Computed values

r²SCAN+rVV10 run on a shorted capacitor of tetragonal (P4mm) PbZr0.5Ti0.5O3 (001) between Ir(001) electrodes, 17 cation planes thick, ending in PbO, ordered alloy, fcc Ir strained to fit the film, abrupt single-domain model, at the interface that the polarization points away from (remark: not checked against measurements) finished: number of contacts per unit area between film O and electrode Ir atoms = 6.3 per nm², minimum d(O–Ir) across the interface (film O, electrode Ir) = 1.90 angstrom, average O(film)–Ir(electrode) contact distance = 1.95 angstrom, number of contacts per unit area between film Pb and electrode Ir atoms = 6.3 per nm², minimum d(Pb–Ir) across the interface (film Pb, electrode Ir) = 2.70 angstrom, average Pb(film)–Ir(electrode) contact distance = 2.70 angstrom